Calculations on DyPd2Si2 (I4/mmm) with r2SCAN yield an enthalpy of formation of -0.98 eV atom⁻¹.

With r2SCAN+rVV10, we obtain for Ni2BiTe (P-6m2) an enthalpy of formation of -0.11 eV atom⁻¹.

With r2SCAN, we obtain for tetragonal Pd3PtS4 (P4_2/m) an enthalpy of formation of -0.48 eV atom⁻¹.

Calculations on triclinic Cd8Sn4Ge4BiP15 (P1) with r2SCANh yield an enthalpy of formation of -0.15 eV atom⁻¹.

With r2SCAN+rVV10, we obtain for monoclinic aluminium chloride (AlCl3) (C2/m) an enthalpy of formation of -1.86 eV atom⁻¹. Measurements on AlCl3 (C2/m) find a formation enthalpy of -694 kJ/mol (298 K).

Calculations on tetragonal Pb2HfTiO6 (I4mm) with r2SCAN yield an enthalpy of formation of -2.64 eV atom⁻¹.

Calculations on rhombohedral Pr2Ni3Ga (R-3m) with r2SCAN yield an enthalpy of formation of -0.31 eV atom⁻¹.

Calculations on cubic In8As7N (F-43m) with r2SCAN yield an enthalpy of formation of -0.27 eV atom⁻¹.